r2SCAN meta-GGA gives a (11-20)-oriented hexagonal hafnium diboride surface (4.7 Å thick) an electronic density of states near the Fermi level (within about 0.2 eV) of 0.355 states/eV per atom. r2SCAN meta-GGA predicts that the (11-20) surface of HfMoN2 (hafnium molybdenum nitride) (P-6m2) (7.2 Å thick) (remark: doubtful) has an electronic density of states near the Fermi level (within about 0.2 eV) of 0.329 states/eV per atom.